First-principles data

HSE06+D3 run on InSeI [No. 62] finished: formation energy = -0.61 eV per atom